Formula & Symmetry & System & measured & Method & Result \\
\hline
Cu3Ga3Hg2Si4Te16 & P-4, tetragonal & temperature: 300 & - & r2SCAN & lattice thermal conductivity in its best direction at 300 K by the Boltzmann equation in r2SCAN 1.89 W/(m K); mean lattice thermal conductivity with one isotope of each element at 300 K by the Boltzmann equation in r2SCAN 1.59 W/(m K); share of the heat-carrying phonons' scattering that is by four-phonon collisions at 300 K by the Boltzmann equation in r2SCAN 12.0 %; free path beyond which half of the heat is carried at 300 K by the Boltzmann equation in r2SCAN 95.3 nm; lattice thermal conductivity along a at 300 K by the Boltzmann equation in r2SCAN 1.42 W/(m K); lattice thermal conductivity along b at 300 K by the Boltzmann equation in r2SCAN 1.42 W/(m K) \\
Ca2TaNbO4F2 & Ima2 & - & - & r2SCAN & lattice thermal conductivity in its best direction at 300 K by the Boltzmann equation in r2SCAN 18.37 W/(m K) \\
BLiSe2 & P-4m2, tetragonal & temperature: 300, grain: 20 & - & r2SCAN+rVV10 & lattice thermal conductivity in its best direction at 300 K by the Boltzmann equation in r2SCAN 39.99 W/(m K); mean lattice thermal conductivity with one isotope of each element at 300 K by the Boltzmann equation in r2SCAN 35.15 W/(m K); share of the heat-carrying phonons' scattering that is by four-phonon collisions at 300 K by the Boltzmann equation in r2SCAN 6.0 %; free path beyond which half of the heat is carried at 300 K by the Boltzmann equation in r2SCAN 63.6 nm; lattice thermal conductivity along a at 300 K by the Boltzmann equation in r2SCAN 39.99 W/(m K); lattice thermal conductivity along b at 300 K by the Boltzmann equation in r2SCAN 39.99 W/(m K) \\
AuTlZr & F-43m, cubic & temperature: 300 & - & r2SCAN & lattice thermal conductivity in its best direction at 300 K by the Boltzmann equation in r2SCAN 8.94 W/(m K); mean lattice thermal conductivity with one isotope of each element at 300 K by the Boltzmann equation in r2SCAN 8.97 W/(m K); share of the heat-carrying phonons' scattering that is by four-phonon collisions at 300 K by the Boltzmann equation in r2SCAN 7.0 %; free path beyond which half of the heat is carried at 300 K by the Boltzmann equation in r2SCAN 161.6 nm; lattice thermal conductivity along a at 300 K by the Boltzmann equation in r2SCAN 8.94 W/(m K); lattice thermal conductivity along b at 300 K by the Boltzmann equation in r2SCAN 8.94 W/(m K) \\
KTlCdSe3 & Cc & temperature: 300 & - & r2SCAN+rVV10 & lattice thermal conductivity in its best direction at 300 K by the Boltzmann equation in r2SCAN 0.63 W/(m K); mean lattice thermal conductivity with one isotope of each element at 300 K by the Boltzmann equation in r2SCAN 0.51 W/(m K); share of the heat-carrying phonons' scattering that is by four-phonon collisions at 300 K by the Boltzmann equation in r2SCAN 15.9 %; free path beyond which half of the heat is carried at 300 K by the Boltzmann equation in r2SCAN 22.3 nm; lattice thermal conductivity along a at 300 K by the Boltzmann equation in r2SCAN 0.62 W/(m K); lattice thermal conductivity along b at 300 K by the Boltzmann equation in r2SCAN 0.63 W/(m K) \\
As2CaO6 & P63/mcm, hexagonal & temperature: 300 & - & r2SCAN & lattice thermal conductivity in its best direction at 300 K by the Boltzmann equation in r2SCAN 24.03 W/(m K); mean lattice thermal conductivity with one isotope of each element at 300 K by the Boltzmann equation in r2SCAN 18.93 W/(m K); share of the heat-carrying phonons' scattering that is by four-phonon collisions at 300 K by the Boltzmann equation in r2SCAN 3.0 %; free path beyond which half of the heat is carried at 300 K by the Boltzmann equation in r2SCAN 53.4 nm; lattice thermal conductivity along a at 300 K by the Boltzmann equation in r2SCAN 24.03 W/(m K); lattice thermal conductivity along b at 300 K by the Boltzmann equation in r2SCAN 24.03 W/(m K) \\
4H-CSi & - & temperature: 300 & thermal conductivity = 471 W/(m K) (4H, single crystal, in the basal plane, 300 K, semi-insulating) & r2SCAN & lattice thermal conductivity in its best direction at 300 K by the Boltzmann equation in r2SCAN 426.13 W/(m K); mean lattice thermal conductivity with one isotope of each element at 300 K by the Boltzmann equation in r2SCAN 446.82 W/(m K); share of the heat-carrying phonons' scattering that is by four-phonon collisions at 300 K by the Boltzmann equation in r2SCAN 1.1 %; free path beyond which half of the heat is carried at 300 K by the Boltzmann equation in r2SCAN 682.2 nm; lattice thermal conductivity along a at 300 K by the Boltzmann equation in r2SCAN 426.13 W/(m K); lattice thermal conductivity along b at 300 K by the Boltzmann equation in r2SCAN 426.13 W/(m K) \\
BaO3Si & R-3m, rhombohedral & - & - & r2SCAN & lattice thermal conductivity in its best direction at 300 K by the Boltzmann equation in r2SCAN 5.87 W/(m K) \\
GeSi3C4 & I-42m & temperature: 300, grain: 20 & - & r2SCAN & lattice thermal conductivity in its best direction at 300 K by the Boltzmann equation in r2SCAN 184.48 W/(m K); mean lattice thermal conductivity with one isotope of each element at 300 K by the Boltzmann equation in r2SCAN 226.04 W/(m K); share of the heat-carrying phonons' scattering that is by four-phonon collisions at 300 K by the Boltzmann equation in r2SCAN 1.0 %; free path beyond which half of the heat is carried at 300 K by the Boltzmann equation in r2SCAN 684.0 nm; lattice thermal conductivity along a at 300 K by the Boltzmann equation in r2SCAN 184.48 W/(m K); lattice thermal conductivity along b at 300 K by the Boltzmann equation in r2SCAN 184.48 W/(m K) \\
Au3Cu3Se8Ta2 & R3m, rhombohedral & - & - & r2SCAN & lattice thermal conductivity in its best direction at 300 K by the Boltzmann equation in r2SCAN 0.66 W/(m K) \\
Bi3I6Te2Tl & C2, monoclinic & temperature: 300 & - & r2SCAN+rVV10 & lattice thermal conductivity in its best direction at 300 K by the Boltzmann equation in r2SCAN 0.29 W/(m K); mean lattice thermal conductivity with one isotope of each element at 300 K by the Boltzmann equation in r2SCAN 0.21 W/(m K); share of the heat-carrying phonons' scattering that is by four-phonon collisions at 300 K by the Boltzmann equation in r2SCAN 18.0 %; free path beyond which half of the heat is carried at 300 K by the Boltzmann equation in r2SCAN 18.2 nm; lattice thermal conductivity along a at 300 K by the Boltzmann equation in r2SCAN 0.23 W/(m K); lattice thermal conductivity along b at 300 K by the Boltzmann equation in r2SCAN 0.20 W/(m K) \\
Rb2TaSbO6 & Fm-3m & temperature: 300 & - & r2SCAN & lattice thermal conductivity in its best direction at 300 K by the Boltzmann equation in r2SCAN 15.39 W/(m K); mean lattice thermal conductivity with one isotope of each element at 300 K by the Boltzmann equation in r2SCAN 15.56 W/(m K); share of the heat-carrying phonons' scattering that is by four-phonon collisions at 300 K by the Boltzmann equation in r2SCAN 3.4 %; free path beyond which half of the heat is carried at 300 K by the Boltzmann equation in r2SCAN 60.6 nm; lattice thermal conductivity along a at 300 K by the Boltzmann equation in r2SCAN 15.39 W/(m K); lattice thermal conductivity along b at 300 K by the Boltzmann equation in r2SCAN 15.39 W/(m K) \\
BiNdO6Te & P212121, orthorhombic & temperature: 300 & - & r2SCAN & lattice thermal conductivity in its best direction at 300 K by the Boltzmann equation in r2SCAN 1.89 W/(m K); mean lattice thermal conductivity with one isotope of each element at 300 K by the Boltzmann equation in r2SCAN 1.85 W/(m K); share of the heat-carrying phonons' scattering that is by four-phonon collisions at 300 K by the Boltzmann equation in r2SCAN 6.2 %; free path beyond which half of the heat is carried at 300 K by the Boltzmann equation in r2SCAN 43.4 nm; lattice thermal conductivity along a at 300 K by the Boltzmann equation in r2SCAN 1.85 W/(m K); lattice thermal conductivity along b at 300 K by the Boltzmann equation in r2SCAN 1.78 W/(m K) \\
Al2S4Te & I4/m, tetragonal & temperature: 300 & - & r2SCAN+rVV10 & lattice thermal conductivity in its best direction at 300 K by the Boltzmann equation in r2SCAN 9.57 W/(m K); mean lattice thermal conductivity with one isotope of each element at 300 K by the Boltzmann equation in r2SCAN 7.64 W/(m K); share of the heat-carrying phonons' scattering that is by four-phonon collisions at 300 K by the Boltzmann equation in r2SCAN 6.4 %; free path beyond which half of the heat is carried at 300 K by the Boltzmann equation in r2SCAN 70.7 nm; lattice thermal conductivity along a at 300 K by the Boltzmann equation in r2SCAN 6.44 W/(m K); lattice thermal conductivity along b at 300 K by the Boltzmann equation in r2SCAN 6.44 W/(m K) \\
BeH2 & P41212, tetragonal & - & - & r2SCAN & lattice thermal conductivity in its best direction at 300 K by the Boltzmann equation in r2SCAN 16.79 W/(m K) \\
CaPbSnTe3 & Imm2, orthorhombic & temperature: 300 & - & r2SCAN+rVV10 & lattice thermal conductivity in its best direction at 300 K by the Boltzmann equation in r2SCAN 1.62 W/(m K); mean lattice thermal conductivity with one isotope of each element at 300 K by the Boltzmann equation in r2SCAN 1.04 W/(m K); share of the heat-carrying phonons' scattering that is by four-phonon collisions at 300 K by the Boltzmann equation in r2SCAN 24.5 %; free path beyond which half of the heat is carried at 300 K by the Boltzmann equation in r2SCAN 4.2 nm; lattice thermal conductivity along a at 300 K by the Boltzmann equation in r2SCAN 0.79 W/(m K); lattice thermal conductivity along b at 300 K by the Boltzmann equation in r2SCAN 1.62 W/(m K) \\
β-Sr2SiO4 & P21/c & temperature: 300 & - & r2SCAN & lattice thermal conductivity in its best direction at 300 K by the Boltzmann equation in r2SCAN 2.30 W/(m K); mean lattice thermal conductivity with one isotope of each element at 300 K by the Boltzmann equation in r2SCAN 1.83 W/(m K); share of the heat-carrying phonons' scattering that is by four-phonon collisions at 300 K by the Boltzmann equation in r2SCAN 11.0 %; free path beyond which half of the heat is carried at 300 K by the Boltzmann equation in r2SCAN 15.0 nm; lattice thermal conductivity along a at 300 K by the Boltzmann equation in r2SCAN 1.63 W/(m K); lattice thermal conductivity along b at 300 K by the Boltzmann equation in r2SCAN 2.30 W/(m K) \\
Cu4MgNb2Te8 & I-4m2 & temperature: 300 & - & r2SCAN & lattice thermal conductivity in its best direction at 300 K by the Boltzmann equation in r2SCAN 3.33 W/(m K); mean lattice thermal conductivity with one isotope of each element at 300 K by the Boltzmann equation in r2SCAN 2.72 W/(m K); share of the heat-carrying phonons' scattering that is by four-phonon collisions at 300 K by the Boltzmann equation in r2SCAN 9.9 %; free path beyond which half of the heat is carried at 300 K by the Boltzmann equation in r2SCAN 73.6 nm; lattice thermal conductivity along a at 300 K by the Boltzmann equation in r2SCAN 3.33 W/(m K); lattice thermal conductivity along b at 300 K by the Boltzmann equation in r2SCAN 3.33 W/(m K) \\
Ag6Cd3S3Sb4Se9 & P1, triclinic & - & - & r2SCAN & lattice thermal conductivity in its best direction at 300 K by the Boltzmann equation in r2SCAN 0.46 W/(m K) \\
S2Te7 & C2, monoclinic & - & - & r2SCAN+rVV10 & lattice thermal conductivity in its best direction at 300 K by the Boltzmann equation in r2SCAN 1.60 W/(m K) \\
Ir3RhS6 & P-1, triclinic & temperature: 300 & - & r2SCAN & lattice thermal conductivity in its best direction at 300 K by the Boltzmann equation in r2SCAN 25.82 W/(m K); mean lattice thermal conductivity with one isotope of each element at 300 K by the Boltzmann equation in r2SCAN 22.72 W/(m K); share of the heat-carrying phonons' scattering that is by four-phonon collisions at 300 K by the Boltzmann equation in r2SCAN 2.3 %; free path beyond which half of the heat is carried at 300 K by the Boltzmann equation in r2SCAN 131.9 nm; lattice thermal conductivity along a at 300 K by the Boltzmann equation in r2SCAN 18.35 W/(m K); lattice thermal conductivity along b at 300 K by the Boltzmann equation in r2SCAN 25.81 W/(m K) \\
GaInTe4Tl2 & P4/nbm, tetragonal & - & - & r2SCAN+rVV10 & lattice thermal conductivity in its best direction at 300 K by the Boltzmann equation in r2SCAN 0.77 W/(m K) \\
HgTe2Zn & P-4m2, tetragonal & - & - & r2SCAN & lattice thermal conductivity in its best direction at 300 K by the Boltzmann equation in r2SCAN 1.84 W/(m K) \\
ScSe2Tl & P63/mmc, hexagonal & temperature: 300 & - & r2SCAN & lattice thermal conductivity in its best direction at 300 K by the Boltzmann equation in r2SCAN 1.91 W/(m K); mean lattice thermal conductivity with one isotope of each element at 300 K by the Boltzmann equation in r2SCAN 1.63 W/(m K); share of the heat-carrying phonons' scattering that is by four-phonon collisions at 300 K by the Boltzmann equation in r2SCAN 21.0 %; free path beyond which half of the heat is carried at 300 K by the Boltzmann equation in r2SCAN 4.8 nm; lattice thermal conductivity along a at 300 K by the Boltzmann equation in r2SCAN 1.91 W/(m K); lattice thermal conductivity along b at 300 K by the Boltzmann equation in r2SCAN 1.91 W/(m K) \\